CaNdCoO4 [I4mm, tetragonal], (101) surface, spin polarization neglected / r2SCAN+U (remark: may be polar) / surface energy per unit area: 1.76 J/m²
ScNiSi [Pnma, orthorhombic] / r2SCAN / K0: 142 GPa
Pt3Ag5 [R-3m, rhombohedral] / r2SCAN / magnetization M: 0.00 μB/atom
MnZrO3 [R-3, rhombohedral] / HSE06 / theoretical direct band gap: 4.57 eV / theoretical fundamental gap including spin–orbit effects: 4.48 eV